First-principles data

- In₂Ga₅Sb₇ (indium gallium antimonide) (#160): PET-OMAD-S (machine-learned potential) elastic tensor component C44 20.03 GPa, Poisson's ratio from the Hill-averaged bulk and shear moduli 0.279, estimated Vickers hardness (empirical correlation) 3.522 GPa, longitudinal acoustic velocity (polycrystalline average) 3.682 km/s, polycrystalline transverse sound velocity 2.038 km/s, Debye temperature from elastic wave velocities 217.0 K
- matlockite-type BaFCl, +3.6% shear, axes [001] and [110]: r2SCAN+D4 static k value 8.1